transition-state theory on PBEsol with r²SCAN+rVV10's prefactor gives a homoepitaxial Mo adatom at a close-packed step of Mo(110), W solute atoms sitting in every other site of the step edge (remark: the same calculation in r2SCAN+rVV10 missed its lab check on barriers; the added element's arrangement is assumed) a ledge-diffusion hop rate per path along the step bottom at 25 °C of 1.3 s⁻¹, a ledge-diffusion hop rate per path along the step bottom at 100 °C of 420 s⁻¹, a ledge-diffusion hop rate per path along the step bottom at 250 °C of 290000 s⁻¹ and a ledge-diffusion hop rate per path along the step bottom at 400 °C of 1.1e+07 s⁻¹.
transition-state theory on r²SCAN+rVV10 predicts that a single ruthenium adatom at a close-packed step of Ir(100) (remark: this method missed its lab check on barriers; functionals disagree on its spin) has a ledge-diffusion hop rate per path along the step bottom at 25 °C of 0.0010 s⁻¹, a ledge-diffusion hop rate per path along the step bottom at 100 °C of 1.5 s⁻¹, a ledge-diffusion hop rate per path along the step bottom at 250 °C of 6300 s⁻¹ and a ledge-diffusion hop rate per path along the step bottom at 400 °C of 630000 s⁻¹.
transition-state theory on RPBE with PBEsol's prefactor predicts that a single Ru adatom at a square-microfaceted A step of Ru(0001) whose edge has In in every third site (remark: the same calculation in r2SCAN+rVV10 missed its lab check on barriers; the adatom is metastable, as it's lower once it enters or rearranges the surface; the added element's arrangement is assumed) has a ledge-diffusion hop rate per path along the step bottom at 25 °C of 1.8e-11 s⁻¹, a ledge-diffusion hop rate per path along the step bottom at 100 °C of 1e-06 s⁻¹, a ledge-diffusion hop rate per path along the step bottom at 250 °C of 0.26 s⁻¹ and a ledge-diffusion hop rate per path along the step bottom at 400 °C of 260 s⁻¹.
transition-state theory on RPBE with r²SCAN+rVV10's prefactor gives a single Cu adatom at a B step (with a triangular microfacet), with Ni in every second site of its edge, of Cu(111) (remark: the same calculation in r2SCAN+rVV10 missed its lab check on barriers; the added element's arrangement is assumed) a ledge-diffusion hop rate per path along the step bottom at 25 °C of 1.3e+06 s⁻¹, a ledge-diffusion hop rate per path along the step bottom at 100 °C of 2.4e+07 s⁻¹, a ledge-diffusion hop rate per path along the step bottom at 250 °C of 6.5e+08 s⁻¹ and a ledge-diffusion hop rate per path along the step bottom at 400 °C of 4e+09 s⁻¹.
transition-state theory on PBEsol gives a single Rh adatom at an Mn-substituted A-type step of Rh(111), with every second edge atom replaced by Mn (remark: the same calculation in r2SCAN+rVV10 missed its lab check on barriers; the adatom is metastable, as it's lower once it enters or rearranges the surface; the added element's arrangement is assumed) a ledge-diffusion hop rate per path along the step bottom at 25 °C of 0.010 s⁻¹, a ledge-diffusion hop rate per path along the step bottom at 100 °C of 9.7 s⁻¹, a ledge-diffusion hop rate per path along the step bottom at 250 °C of 23000 s⁻¹ and a ledge-diffusion hop rate per path along the step bottom at 400 °C of 1.7e+06 s⁻¹.
transition-state theory on RPBE predicts that a single Cu adatom at a close-packed step of fcc Co(100) (remark: the same calculation in r2SCAN+rVV10 missed its lab check on barriers) has a ledge-diffusion hop rate per path along the step bottom at 25 °C of 1.8e+08 s⁻¹, a ledge-diffusion hop rate per path along the step bottom at 100 °C of 1.3e+09 s⁻¹, a ledge-diffusion hop rate per path along the step bottom at 250 °C of 1.2e+10 s⁻¹ and a ledge-diffusion hop rate per path along the step bottom at 400 °C of 4.3e+10 s⁻¹.